Computed values

stannite Cu$_2$CdSiTe$_4$ (space group I-42m) by DFT-r2SCAN -> net magnetic moment 0.00 μB/atom
Ca$_2$(O$_2$)F$_2$ (space group C2/m) by DFT-r2SCAN -> lattice thermal conductivity along a at 300 K by the Boltzmann equation in r2SCAN 9.76 W/(m K), lattice thermal conductivity along b at 300 K by the Boltzmann equation in r2SCAN 9.76 W/(m K), lattice thermal conductivity along c at 300 K by the Boltzmann equation in r2SCAN 8.72 W/(m K), free path beyond which half of the heat is carried at 300 K by the Boltzmann equation in r2SCAN 13.0 nm, mean lattice thermal conductivity with one isotope of each element at 300 K by the Boltzmann equation in r2SCAN 9.57 W/(m K), share of the heat-carrying phonons' scattering that is by four-phonon collisions at 300 K by the Boltzmann equation in r2SCAN 9.7 %
LiNiBe$_4$ (space group F-43m) by DFT-r2SCAN -> net magnetic moment 0.00 μB/atom
La$_2$UTc$_2$ (space group C2/c) by Meep, on r²SCAN+rVV10 -> contrast of the mask's dense lines 92.1 %, mask's difference in best focus between two pitches 10.9 nm